{"formula": "Zr6PtSb2", "sg": "P-62m", "xc": "DFT-r2SCAN", "remark": "without LO-TO splitting", "maximum zone-center phonon frequency (no LO-TO splitting) [cm-1]": 223}
{"formula": "ZrZn2Ga", "sg": "I4/mmm", "xc": "PET-OMAD-S (machine-learned potential)", "remark": "without LO-TO splitting", "maximum zone-center phonon frequency (no LO-TO splitting) [cm-1]": 229}
{"formula": "tetragonal CHN", "sg": "I4mm", "xc": "HSE06+D3", "remark": "without LO-TO splitting", "maximum zone-center phonon frequency (no LO-TO splitting) [cm-1]": 3207}
{"formula": "γ-CsPbI3", "sg": "Pnma", "xc": "DFT-r2SCAN", "remark": "without LO-TO splitting", "maximum zone-center phonon frequency (no LO-TO splitting) [cm-1]": 116}
{"formula": "CsYCdI6", "sg": "P312", "xc": "DFT-r2SCAN", "remark": "without LO-TO splitting", "maximum zone-center phonon frequency (no LO-TO splitting) [cm-1]": 170}
{"formula": "MgAl2Se4", "sg": "I-42m", "xc": "DFT-PBEsol", "remark": "without LO-TO splitting", "maximum zone-center phonon frequency (no LO-TO splitting) [cm-1]": 412}
{"formula": "tricalcium dinitride", "sg": "P-3m1", "case": "+2.4% (10-10) biaxial strain, out-of-plane dimension fixed", "xc": "SOGGA", "remark": "without LO-TO splitting", "maximum zone-center phonon frequency (no LO-TO splitting) [cm-1]": 395}
{"formula": "cerium oxyselenide", "sg": "P-3m1", "case": "at the lattice parameters of Yb2O2Se", "xc": "DFT-r2SCAN", "remark": "without LO-TO splitting", "maximum zone-center phonon frequency (no LO-TO splitting) [cm-1]": 410}
{"formula": "Sc2SeP", "sg": "R-3m", "xc": "MACE-MPA-0 (machine-learned potential)", "remark": "without LO-TO splitting", "maximum zone-center phonon frequency (no LO-TO splitting) [cm-1]": 304}
{"formula": "NaLaVO4", "sg": "P4/nmm", "case": "-0.75% uniaxial strain along [001]", "xc": "DFT-r2SCAN", "remark": "not the ground state; without LO-TO splitting", "maximum zone-center phonon frequency (no LO-TO splitting) [cm-1]": 963}
{"formula": "SnTaGe2", "sg": "Pmc21", "xc": "DFT-r2SCAN", "remark": "without LO-TO splitting", "maximum zone-center phonon frequency (no LO-TO splitting) [cm-1]": 237}
{"formula": "Li2GeSe3", "sg": "Imm2", "case": "+2% (001) biaxial strain, out-of-plane dimension fixed", "xc": "PET-MAD-S 1.6+D3(BJ) (machine-learned potential)", "remark": "without LO-TO splitting", "maximum zone-center phonon frequency (no LO-TO splitting) [cm-1]": 356}
{"formula": "BaGaSiF", "sg": "P4/nmm", "xc": "PET-MAD-S 1.6 (machine-learned potential)", "remark": "without LO-TO splitting", "maximum zone-center phonon frequency (no LO-TO splitting) [cm-1]": 315}
{"formula": "HgZn4Te5", "sg": "Imm2", "xc": "PET-OMAD-S (machine-learned potential)", "remark": "without LO-TO splitting", "maximum zone-center phonon frequency (no LO-TO splitting) [cm-1]": 188}
{"formula": "YScPd2Ga2", "sg": "P-3m1", "xc": "PET-OMAD-S (machine-learned potential)", "remark": "without LO-TO splitting", "maximum zone-center phonon frequency (no LO-TO splitting) [cm-1]": 228}
{"formula": "ZrAg2Ga", "sg": "I4/mmm", "xc": "PET-OMAD-S (machine-learned potential)", "remark": "without LO-TO splitting", "maximum zone-center phonon frequency (no LO-TO splitting) [cm-1]": 193}